Crystal; Space group; Theory; Remark; Largest atomic moment [μB]; Magnetisation [T]; Size of the spin polarisation at Fermi level [%]; Lead of parallel spins over the best other order [meV per magnetic atom]
Ni3Tl2Se2; R-3m; r2SCAN; the magnetic order is undecided; 0.45; 0.00; 0.0; -2